First-principles data

formula	symmetry	case	theory	remark	work function φ [eV]
LaPtAuAl2	#129	(100) slab, film thickness 8.7 Å	GAM	-	3.72
W3Al8	#12	(100) slab, film thickness 13.4 Å	DFT-PBEsol	-	4.20
YNi2Cu4	#139	(101) slab, film thickness 3.8 Å	DFT (r2SCAN)	-	4.69
Cu3Si2	#166	(10-11) slab, film thickness 9.3 Å	r2SCAN+D4	-	4.58
KIrF6	#166	(11-20) slab, film thickness 7.6 Å	DFT-PBEsol	-	6.99
RuGeSi	#129	(001) slab, film thickness 21.5 Å	hybrid DFT (HSE06)	-	4.82
Ba8Pt3Pd2	#12	(110) slab, film thickness 15.3 Å	hybrid DFT (HSE06)	doubtful: the differences between the cells may be largely numerical noise or rounding	2.24
AuHf	#129	(001) slab, film thickness 18.8 Å	rMS-RPBEl	-	3.95
TiIrO4	I41md	(110) surface, 4.6 Å film	r2SCAN+rVV10	-	6.48
Al2VO5	#63	(001) slab, film thickness 14.3 Å	DFT (r2SCAN)	-	5.70
Ag2Cu2In	#166	(11-20) slab, film thickness 10.1 Å	hybrid DFT (HSE06)	-	4.05
LaAuSn	#186	(11-20) slab, film thickness 7.1 Å	HSE03	-	3.82
In2GaAsSb2	I-4m2	(100) surface, 6.6 Å film	DFT-PBEsol	doubtful	4.57
LaPdGeN	#129	(100) slab, film thickness 5.9 Å	HISS	-	2.98
TiNbGe	#129	(101) slab, film thickness 9.7 Å	vdW-DF3-opt2	-	3.56
Ca2AlSi	-	(010) film, about 11 Å thick (on the ordered crystal's own axes), with Sr for the outermost Ca	HISS	-	3.11